compound; space group; case; theory; remark; highest phonon wavenumber at q = 0 (without LO–TO splitting) [cm^-1]
ordered Mg₀.₅Zn₀.₅S₀.₅Se₀.₅; R3m; -1.5% biaxial strain in the (10-10) plane; r²SCAN; without LO-TO splitting; 396
AgBS₂; I4̄2d; -; GGA-PBEsol; without LO-TO splitting; 649